{"compound": "Sc₃AgN", "space_group": "Pm3̄m, cubic", "method": "DFT (r2SCAN)", "formation energy per atom [eV/atom]": -1.00}